Simulation summary

Formula, Symmetry, Method, Interband ε2 (0.5 eV), Interband ε2 (0.75 eV), Interband ε2 (1 eV), Interband ε2 (1.25 eV), Interband ε2 (1.5 eV), Interband ε2 (2 eV)
ZrAl2B6, P6/mmm, DFT-r2SCAN, 52, 30, 17, 10, 11, 12
orthorhombic LiRh2Zn3, Cmmm, DFT-r2SCAN, 38, 27, 22, 21, 23, 17
tetragonal EuPtGe3, I4mm, DFT-r2SCAN, 92, 42, 27, 21, 25, 18
rhombohedral LaYSbTe, R3m, r2SCAN+rVV10, 2.9, 1.1, 0.54, 0.55, 1.1, 4.5
trigonal Sc3RuIr2, P-3m1, DFT-r2SCAN, 27, 9.6, 19, 32, 26, 13
orthorhombic ScNbB3, Cmcm, DFT-r2SCAN, 35, 22, 14, 14, 14, 16
tetragonal Sc2RhAu, P4/mmm, DFT-r2SCAN, 31, 29, 18, 10, 8.2, 6.7
orthorhombic La2Pd3Si5, Ibam, DFT-r2SCAN, 68, 48, 32, 21, 20, 18